DFT (PBE) gives Al2TeO6 (P-421m) an energy per atom referenced to the P42/mnm atomic arrangement of 184.0 meV per atom.
r2SCAN meta-GGA predicts that MgTa2O6 (P-421m) (remark: doubtful: it includes the strain energy of another functional's geometry) has an energy per atom referenced to the P42/mnm atomic arrangement of 21.48 meV per atom.
MACE-MPA-0 (machine-learned potential) predicts that MgNb2O6 (magnesium niobium oxide) (P-421m, #113) has an energy per atom referenced to the P42/mnm atomic arrangement of -1.479 meV per atom.
r2SCAN meta-GGA gives MgSb2O6 (P-421m, #113) an energy per atom referenced to the P42/mnm atomic arrangement of 145.7 meV per atom.
DFT-LDA gives MgAs2O6 (Cmmm) (remark: doubtful: it includes the strain energy of another functional's geometry) an energy per atom referenced to the P42/mnm atomic arrangement of 42.22 meV per atom.